Compound, Space group, System, Functional, Remark, Result
Lu₂SSe₂, Immm, -, DFT-LDA, -, atomic volume 24.1 Å^3/atom
CdHg₂MgSe₄, Pm, in the MgCdHg₂S₄ lattice, GGA-PBEsol, without LO-TO splitting, highest Γ-point phonon frequency 327 cm-1
Al₂Au₂CuSc₂Zn, P-4m2, -, r2SCAN meta-GGA, -, density 8.406 g/cm^3; mean nearest-neighbour distance 2.761 Å
GeIn₄Sb₂Se, I-42m, -, r2SCAN meta-GGA, -, density 5.463 g/cm^3; mean nearest-neighbour distance 2.699 Å; unit-cell edge length a 6.372 Å; unit-cell edge length c 12.79 Å; ⟨d⟩ from the Se site to its 4 NNs 2.798 Å